According to PBEsol, Mo/V(110) (single adatom) has a distance to the nearest V atom (at the easiest hop's saddle) of 2.20 Å, a height above the clean surface's outermost atom (at the easiest hop's saddle) of 1.65 Å, a Bader charge (at the easiest hop's saddle) of -0.40 e and a magnitude of its Hirshfeld spin moment (at the easiest hop's saddle) of 0.00 μB.